Simulation summary

Within GGA-PBEsol, rhombohedral SbGaS3 (R3c) (at 0.5 GPa) is found to have a cell volume per atom of 21 Å3/atom.

Within PBE+U, trigonal CuCdVF6 (P-31c) is found to have a cell volume per atom of 14 Å3/atom.